We ran rVV10 on a nitrogen dopant on a selenium site (NSe) (next to 1 Ta and 2 W) in Ta2NbWSe8 (Pmm2, No. 25) (1 in 16) and found that its density of states N(E) averaged over approximately EF ± 0.4 eV is 0.584 states/eV per atom.

We ran PBEsol on Be12Nb (I4/mmm, No. 139) and found that its density of states N(E) averaged over approximately EF ± 0.4 eV is 0.199 states/eV per atom.

We ran HSE06 on a cadmium dopant on a zinc site (CdZn) (4-fold site) in LaZn3In (C2/m, No. 12) (1 in 18) and found that its density of states N(E) averaged over approximately EF ± 0.4 eV is 0.376 states/eV per atom.

We ran HISS on a cadmium dopant on an indium site (CdIn) in Pd8In2Bi (Cmmm, No. 65) (1 in 6) and found that its density of states N(E) averaged over approximately EF ± 0.4 eV is 0.210 states/eV per atom.

When a platinum dopant on a ruthenium site (PtRu) (site 1 of 2) in 9R-barium ruthenium trioxide (R-3m, No. 166) (1 in 6) is calculated with HISS, the density of states N(E) averaged over approximately EF ± 0.4 eV is 0.214 states/eV per atom.

When a tin dopant on a germanium site (SnGe) in BaMgAgGe2 (I-4m2, No. 119) (1 in 10) is calculated with PBEsol+D3(BJ), the density of states N(E) averaged over approximately EF ± 0.4 eV is 0.286 states/eV per atom.

We ran HISS on a neutral oxygen vacancy (VO) in BaSrMgTaO6 (F-43m, No. 216) (40-atom cell) and found that its density of states N(E) averaged over approximately EF ± 0.4 eV is 0.392 states/eV per atom.

When a zinc dopant on a gallium site (ZnGa) in Sr2Au3Ga (Pmm2, No. 25) (1 in 4) is calculated with r2SCAN, the density of states N(E) averaged over approximately EF ± 0.4 eV is 0.492 states/eV per atom.

We ran TASK on Ta substituting for Nb in A15 Nb3Ge (Pm-3n) (1 in 24) and found that its density of states N(E) averaged over approximately EF ± 0.4 eV is 0.983 states/eV per atom.

We ran BEEF-vdW on a tantalum dopant on an yttrium site (TaY) (next to 12 Cu, 1 Ga and 3 Y) in Y3Cu8Ga (Cm, No. 8) (1 in 9) and found that its density of states N(E) averaged over approximately EF ± 0.4 eV is 0.587 states/eV per atom.

When Ga2Al3O8 (C2/m, No. 12) is calculated with LDA, the density of states N(E) averaged over approximately EF ± 0.4 eV is 0.388 states/eV per atom.

We ran MS2 on neutral aluminum on the silicon site (AlSi) in NaAlSi (P4/nmm, No. 129) (24-atom cell) (remark: doubtful) and found that its density of states N(E) averaged over approximately EF ± 0.4 eV is 0.146 states/eV per atom.

We ran WC on Ca3Pd2Ga3Ge (P31m, No. 157) and found that its density of states N(E) averaged over approximately EF ± 0.4 eV is 0.402 states/eV per atom.

We ran r2SCAN+rVV10 on Ti2NbCo2Al3 (Pmm2, No. 25) and found that its density of states N(E) averaged over approximately EF ± 0.4 eV is 0.665 states/eV per atom, its spin polarization around the Fermi energy is 20.22 % and its largest single-site spin moment (m_max) is 1.277 μB.

When Ti4Nb4Si5Ge3 (Pm, No. 6) is calculated with MS-B86bl, the density of states N(E) averaged over approximately EF ± 0.4 eV is 0.511 states/eV per atom.

When a cobalt dopant on a platinum site (CoPt) (next to 8 Fe, 2 Ni and 2 Pt) in Fe4Pt3Ni (C2/m, No. 12) (8.33% Co) is calculated with optPBE-vdW, the density of states N(E) averaged over approximately EF ± 0.4 eV is 0.857 states/eV per atom, the spin polarization around the Fermi energy is -25.41 %, the net spin magnetisation per cell is 51.06 μB and the largest single-site spin moment (m_max) is 2.761 μB.

When alpha-titanium aluminium carbide 312 is calculated with HSE12, the density of states N(E) averaged over approximately EF ± 0.4 eV is 0.214 states/eV per atom.

When Zr2TiNbN4 (P-6m2, No. 187) is calculated with HSE06, the density of states N(E) averaged over approximately EF ± 0.4 eV is 0.305 states/eV per atom.

When neutral silver on the magnesium site (AgMg) in Mg3Y3IrAgCu (P3, No. 143) (27-atom cell) is calculated with r2SCAN, the density of states N(E) averaged over approximately EF ± 0.4 eV is 0.706 states/eV per atom.

When a germanium dopant on a tin site (GeSn) in HfTaSn2S8 (C2/m, No. 12) (1 in 4) is calculated with HSE06+D3(BJ), the density of states N(E) averaged over approximately EF ± 0.4 eV is 0.154 states/eV per atom.

When a nickel dopant on a ruthenium site (NiRu) (next to 7 Al, 6 Ru and 1 Ta) in TaRu6Al5 (C2/m, No. 12) (1 in 18) is calculated with LDA, the density of states N(E) averaged over approximately EF ± 0.4 eV is 0.595 states/eV per atom.

When SrEuCa12 (R-3, No. 148) is calculated with r2SCAN, the density of states N(E) averaged over approximately EF ± 0.4 eV is 1.322 states/eV per atom, the spin polarization around the Fermi energy is 17.08 %, the largest single-site spin moment (m_max) is 7.425 μB and the enthalpy of mixing ΔH_mix from the R-3 end members EuCa6 and SrCa6 is -0.964 meV atom⁻¹.

We ran HSE06+D3(BJ) on a neutral hafnium vacancy (VHf) in ordered Hf0.5Ti0.5Te2 (P-3m1, No. 164) (36-atom cell) and found that its density of states N(E) averaged over approximately EF ± 0.4 eV is 0.348 states/eV per atom.

We ran PBEsol on a tin dopant on an antimony site (SnSb) in PdPtSb2 (P-3m1, No. 164) (1 in 18) and found that its density of states N(E) averaged over approximately EF ± 0.4 eV is 0.503 states/eV per atom.